DFT results

At the ωB97M-V/SMD//B3LYP-D4 with no outer waters level, the aqueous conversion of [Au(C2H3N3)2(H2O)2]³⁺ (square planar, singlet, ligand bound by 2 ring N, protonated at ring N ×2) to [Au(C2H3N3)(C2H4N3)(OH)(H2O)]³⁺ (square planar, singlet, ligand bound by 2 ring N, protonated at ring N ×3) (balanced by liquid water; ligand, in any protonation state: 1,2,4-triazole) (remark: not checked against measurements) shows a standard Gibbs energy change at 25 °C of 0.0 kJ/mol.